First-principles data

Calculations on LiAgCdSnSe4 (space group I-4) with r2SCAN yield a formation energy of -0.67 eV per atom.
Calculations on LiSiC2 (space group I41/a) with r2SCAN yield a formation energy of 0.46 eV per atom.